Calculations on the (100) surface of Sr₂GeAsSb (space group P1̄) (slab thickness = 13.5 Å) with r²SCAN yield an ionization potential (IP) of 3.65 eV. Calculations on the (100) surface of ScAsS (space group P4/nmm) (10.9 Å film) with PBEsol yield an ionization potential (IP) of 4.99 eV.